DFT results

When a Cl substitutional on C (ClC) (site 2 of 5) in SiC (space group P3m1, #156) (substituted fraction x = 1/20) is calculated with PBEsol+D3(BJ) (remark: doubtful: it includes the strain energy of another functional's geometry), the substitution energy is 3.68 eV.
When the TiTaNi2Si2(010) surface (space group Amm2, #38) (5.9 Å thick layer) is calculated with r²SCAN, the surface energy per unit area is 2.20 J/m².
When Sn2CdS3 (space group I4/mmm, #139) is calculated with optB86b-vdW, the electronic density of states near the Fermi level (within about 0.4 eV) is 0.080 states/eV per atom.
When CeTi2O6 (space group P-31m, #162) is calculated with GGA-PBEsol, the Debye characteristic temperature from elastic data is 497.1 K.
When a (001) thin film of Y5Ir2 (approx. thickness 7 Å, Cu instead of the outermost Ir) is calculated with HSE, the theoretical band-gap energy is 0.00 eV.
When GeBiGaTe4 (space group C2/m, #12) is calculated with r2SCAN+rVV10, the mean layer spacing is 13.72 Å.
We ran HSE06+D3(BJ) on Nb2W2S5Te3 (space group Cm, #8) and found that its electronic density of states near the Fermi level (within about 0.4 eV) is 0.365 states/eV per atom.
We ran GGA-PBEsol on TaPd (space group P4/nmm, #129) and found that its electronic density of states near the Fermi level (within about 0.2 eV) is 0.556 states/eV per atom and its average vF is 4.759 10⁵ m/s.
When a F substitutional on O (FO) (5-fold site) in MgCu2O3 (space group Pmmn, #59) (doped with 8.33% fluorine) is calculated with r²SCAN, the electronic density of states near the Fermi level (within about 0.4 eV) is 0.378 states/eV per atom.
When the URuB4(010) surface (space group Cmmm, #65) (9.3 Å thick layer) is calculated with GGA-PBEsol, the electron work function is 3.21 eV.
We ran r2SCAN+rVV10 on an atomically thin sheet of CoBr2 (space group P-3m1, #164) (thickness of 4 layers) and found that its magnetic moment is 1.00 μ_B/atom.
We ran GGA-PBEsol on the KCl2(001) surface (space group C2/m, #12) (8.8 Å thick layer) and found that its electron affinity χ is 4.54 eV.
When the Y4Sc3(110) surface (space group I4/mmm, #139) (12.1 Å thick layer) is calculated with GGA-PBEsol, the surface energy per unit area is 1.10 J/m².
When a Hf substitutional on Y (HfY) (15-fold site) in Y5As3 (space group P63/mcm, #193) (substituted fraction x = 1/20) is calculated with r²SCAN, the cell length a is 8.477 Å, the c is 6.078 Å, the average distance from the dopant site to its 15 nearest neighbors is 3.401 Å and the relative change in volume per atom is -1.403 %.
We ran r2SCAN+SOC on the La4In3(11-20) surface (space group R-3, #148) (14.6 Å thick layer) and found that its electron work function is 2.67 eV.
When the La3Pt2Si4(001) surface (space group C2/m, #12) (8.3 Å thick layer) is calculated with GGA-PBEsol, the electron work function is 3.64 eV.
When Pb substituting for Ga (site 2 of 2) in Sc9Ga3O2 (space group P-3m1) (1 in 6) is calculated with N12 (remark: doubtful: it includes the strain energy of another functional's geometry), the substitution energy is 0.72 eV.
When Ag2CdGeS4 (space group I-42m, #121) is calculated with DD-RSH-CAM, the theoretical widest gap in the density of states around EF is 2.068 eV and the theoretical highest occupied to lowest unoccupied eigenvalue gap is 2.068 eV. Experimentally, Ag2CdGeS4 (orthorhombic, Pna2_1, Pna21) has a band gap of 2.32 eV.
When an atomically thin sheet of SnTaVS6 (space group Cm, #8) (thickness of 2 layers) is calculated with rev-vdW-DF2, the magnetic moment is 0.12 μ_B/atom.
When U3Ru2RhSn3 (space group P-6, #174) is calculated with OFR2, the magnetic moment is 0.56 μ_B/atom.
When a neutral Cu interstitial in TlIrCrO6 (space group P312) (27-atom cell) is calculated with GGA-PBEsol (remark: doubtful), the electronic density of states near the Fermi level (within about 0.4 eV) is 0.564 states/eV per atom, the spin polarisation of the electronic states near the Fermi level is 42.32 %, the net spin magnetisation per cell is 1.153 Bohr magnetons and the largest local magnetic moment (spin contribution) is 1.603 Bohr magnetons.
We ran HSE on the La2CuAl6Si4(10-11) surface (space group R-3m, #166) (10.8 Å thick layer) and found that its electronic density of states near the Fermi level (within about 0.2 eV) is 0.262 states/eV per atom.
We ran vdW-DF on Au4In3Sb3 (space group P3m1, #156) and found that its electronic density of states near the Fermi level (within about 0.4 eV) is 0.360 states/eV per atom.
When the V2Mo5(100) surface (space group C2/m, #12) (9.6 Å thick layer) is calculated with DFT-LDA (remark: doubtful: it includes the strain energy of another functional's geometry), the surface energy per unit area is 3.60 J/m².
We ran GGA-PBEsol on a C substitutional on N (CN) (3-fold site) in Zr3N4 (space group R-3m, #166) (substituted fraction x = 1/28) and found that its substitution energy is 3.17 eV.
We ran WC on a Sb substitutional on P (SbP) in Ba4P2S (space group I41/amd, #141) (substituted fraction x = 1/8) (remark: doubtful: it includes the strain energy of another functional's geometry) and found that its substitution energy is 0.39 eV.
When a P substitutional on Te (PTe) (site 3 of 3) in Pt5Se7Te3 (space group P1, #1) (substituted fraction x = 1/6) is calculated with rVV10, the electronic density of states near the Fermi level (within about 0.4 eV) is 0.306 states/eV per atom.
When the Hf2TiVN4(11-20) surface (space group R-3m, #166) (7.7 Å thick layer) is calculated with r²SCAN, the electronic density of states near the Fermi level (within about 0.2 eV) is 0.463 states/eV per atom, the spin polarisation of the electronic states near the Fermi level is 45.74 % and the largest local magnetic moment (spin contribution) is 1.829 Bohr magnetons.
We ran GGA-PBEsol on an Al substitutional on Hg (AlHg) (site 1 of 2) in CuHg2GaS4 (space group I-4, #82) (substituted fraction x = 1/8) and found that its theoretical highest occupied to lowest unoccupied eigenvalue gap is 0.000 eV.
When a Mg substitutional on Zn (MgZn) in Sr3ZnN (space group R-3m, #166) (substituted fraction x = 1/7) is calculated with GGA-PBEsol, the electronic density of states near the Fermi level (within about 0.4 eV) is 0.762 states/eV per atom.
When a neutral H vacancy (VH) (site 1 of 2) in triclinic hilgardite (Ca2H2B5O10Cl) (space group P1, #1) (40-atom cell, chemical potentials of the pure elements) is calculated with PBEsol+D3(BJ) (remark: doubtful: it includes the strain energy of another functional's geometry), the formation energy is 3.12 eV.
When Zr3SSe5 (space group P3m1) is calculated with HSE06+D3(BJ), the theoretical widest gap in the density of states around EF is 1.026 eV and the theoretical highest occupied to lowest unoccupied eigenvalue gap is 1.026 eV.